First-principles data

Q: What does DFT-PBEsol give for TiHfCP in P4/mmm?
A: The Debye temperature from elastic constants is 531.9 K.

Q: What does GW (G0W0@PBE) give for perovskite KMgF3 in Pm-3m?
A: The calculated lowest direct bandgap is 11.70 eV.

Q: What does GW (G0W0@PBE) give for ordered Si0.5Ge0.5 in P-6m2?
A: The calculated bandgap is 0.9 eV.
When Si0.5Ge0.5 (alloy, amorphous) is measured, the optical gap is 1.43 eV (film, hydrogenated a-Si,Ge:H, about 50 at.% Ge, magnetron sputtered, Tauc plot).

Q: What does rSCAN give for zinc-blende gallium phosphide (biaxial ε∥ = +1.5%, (001) plane)?
A: The reciprocal of the direction-averaged inverse hole effective mass is 0.214 mₑ, the ΔE vs. the undeformed cell is 4.176 meV per atom and the average in-plane stress (tensile positive) is 2.153 GPa.
Experiment gives unstrained GaP (sphalerite, F-43m) a hole mass of 0.67 m_e.

Task: estimate the DFT (r2SCAN) result for rock-salt scandium antimonide in Fm-3m.
Answer: ρ(300 K) 17 μΩ·cm

Task: estimate the DFT-PBE result for B4P3N in P-43m (remark: doubtful).
Answer: static k value 10

Task: estimate the PET-OMAD-S (machine-learned potential) result for 3C-germanium carbide.
Answer: VRH shear modulus G 141.7 GPa, Young's modulus (Voigt–Reuss–Hill average) 335.8 GPa, Γ-point frequency of the computational cell's topmost phonon branch 742.9 cm-1, enthalpy of mixing ΔH_mix with respect to pure Fd-3m germanium and Fd-3m carbon 363.3 meV per atom, Poisson's ratio (Voigt–Reuss–Hill average) 0.185 and aggregate compressional wave velocity VP 7.872 km/s

Task: estimate the DFT-PBEsol result for tetragonal lead titanate (at 15 GPa).
Answer: reciprocal of the direction-averaged inverse hole effective mass 0.393 mₑ